Computed values

rev-vdW-DF2 predicts that the reaction Ru(PhEt)* → Ru(cyclo[C(CHCH3)CHCHCHCHCH])* + H* on Ru(10-11) (PhEt: ethylbenzene) has a C-H bond length in the transition state (breaking bond) of 1.55 Å, a ν‡ (magnitude of the imaginary frequency, fixed slab) of 911 cm⁻¹, a total net Bader charge of the adsorbed species in the TS geometry of 0.00 e and a zero-point vibrational energy correction to the forward reaction barrier of -0.18 eV.